- h-BN (space group P63/mmc, hexagonal), substitutional carbon on the nitrogen site neighboring substitutional silicon on the boron site, at the measured lattice, charge +1, spin 1/2, about Cs symmetry, nucleus: N with 3 B at 1.43 to 1.46 Å, 3.21 Å from the atom with the most spin, mean of 2 alike: PBEsol on HSE06 geometries isotropic hyperfine parameter A_iso of ¹⁴N 1.36 MHz, nitrogen-14 anisotropic hyperfine parameter (A∥ − a)/2 0.96 MHz, ¹⁴N quadrupole coupling constant e²qQ/h -0.17 MHz, spin density integrated over the atom's Voronoi cell 0.017 electrons
- GaN, substitutional tin on the gallium site neighboring the nitrogen vacancy, charge +1, spin 1/2, about C1 symmetry, nucleus: N with 3 Ga at 1.95 Å and 1 Sn at 2.10 Å, 5.05 Å from the atom with the most spin: DD-PBE0 on HSE06 geometries isotropic hyperfine parameter A_iso of ¹⁴N 24.1 MHz, nitrogen-14 anisotropic hyperfine parameter (A∥ − a)/2 2.22 MHz, ¹⁴N quadrupole coupling constant e²qQ/h 0.67 MHz, spin density integrated over the atom's Voronoi cell 0.049 electrons
- AlN, substitutional magnesium on the aluminum site neighboring substitutional magnesium on the aluminum site, charge +1, spin 3/2, about C1 symmetry, nucleus: N with 3 Al at 1.86 to 1.89 Å and 1 Mg at 2.01 Å, 3.18 Å from the atom with the most spin: r²SCAN on HSE06 geometries (remark: in a test radical the isotropic part was over 25% off the all-electron value) isotropic hyperfine parameter A_iso of ¹⁴N 3.95 MHz, nitrogen-14 anisotropic hyperfine parameter (A∥ − a)/2 3.44 MHz